First-principles data

Task: estimate the LAK on r2SCAN geometries result for an O atom (bonded to 1 In and 3 Zn; 2.77 Å from the defect) at interstitial H (charge -1; as H on metal; nearest metals In at 1.9 Å, Zn at 2.1 Å, Ga at 2.1 Å, Zn at 2.3 Å and In at 3.1 Å) in InGaZnO4 in the amorphous state (remark: such values missed their lab check; a learned potential made the glass; usually not the lowest form at this charge).
Answer: quadrupole coupling C_Q of ¹⁷O 2.97 MHz